First-principles data

| compound | space group | case | theory | remark | surface formation energy [J m⁻²] |
|---|---|---|---|---|---|
| trigonal HfNbWC3 (hafnium niobium tungsten carbide) | P3m1, #156 | (11-20)-oriented surface, slab thickness = 9.5 Å | PET-MAD-S 1.6 (machine-learned potential) | - | 3.24 |
| cubic intermetallic RuRhZnSn (110) | F-43m, #216 | slab thickness = 4.4 Å | SOGGA | doubtful: it includes the strain energy of another functional's geometry | 1.99 |
| trigonal intermetallic Nb2W3Mo4 (0001) | P-3m1, #164 | slab thickness = 16.6 Å | PET-MAD-S 1.6 (machine-learned potential) | - | 3.41 |
| tetragonal vanadium(IV) oxide (100) | I4/m, #87 | slab thickness = 5.0 Å | HSE06 | doubtful: it includes the strain energy of another functional's geometry | 0.52 |